1. MnPd4Cu4 intermetallic (space group I4/mmm, tetragonal): MACE-MPA-0 (machine-learned potential) lowest optical phonon at the zone centre (negative if imaginary) 111.8 cm⁻¹
2. Ca2Ag6Zn intermetallic (space group P-3m1, trigonal): PBEsol lowest optical phonon at the zone centre (negative if imaginary) 63.95 cm⁻¹
3. Hf3Ir2RhAl3 intermetallic (space group P-62m, hexagonal): PBEsol lowest optical phonon at the zone centre (negative if imaginary) 100.6 cm⁻¹
4. Ca3In3Sn2 intermetallic (space group Cmcm, orthorhombic): PET-OMat-S (machine-learned potential) lowest optical phonon at the zone centre (negative if imaginary) 25.61 cm⁻¹